DFT results

RPA@r2SCAN run on InV2Nb in P4/mmm finished: mixing enthalpy with respect to P4/mmm Nb3In and P4/mmm V3In = 8.414 meV per atom